Mo6 Ta1 Ti2(100) slab (space group C2/m, monoclinic), film thickness 7.7 Å / rev-vdW-DF2 (remark: doubtful: it includes the strain energy of another functional's geometry) / γ_surf: 3.09 J/m^2
Ba4SbBr5 (space group C2/m), (110) surface, 14.2 Å film / r2SCAN / γ_surf: 0.34 J/m^2